{"compound": "appearance of Br⁺ from gaseous CBrI₂ under electron impact (co-products: CI₂ + 2 e⁻)", "method": "PBE0-D3(BJ)//ωB97X-D3(BJ)", "remark": "not checked against measurements", "thermodynamic threshold (T = 0 K) [eV]": 14.40}
{"compound": "gas-phase electron–GeCl₂I₂ collision process yielding the GeClI₂⁺ fragment ion, a neutral Cl atom and 2 free electrons", "method": "CCSD(T)//ωB97X-D3(BJ)", "remark": "not checked against measurements", "thermodynamic threshold (T = 0 K) [eV]": 11.39}